formula	space group	case	method	nearest-neighbour Ir–N distance, charge state -2 [Å]	off-center displacement of Ir (charge state -2) [Å]	nearest-neighbour Ir–N distance, charge state -3 [Å]	off-center displacement of Ir (charge state -3) [Å]	nearest-neighbour Ir–N distance, charge state -4 [Å]	off-center displacement of Ir (charge state -4) [Å]
ScAl<sub>7</sub>N<sub>8</sub>	Cm	Ir<sub>Sc</sub>, chemically ordered alloy	r²SCAN	2.02	0.58	2.07	0.63	2.15	0.65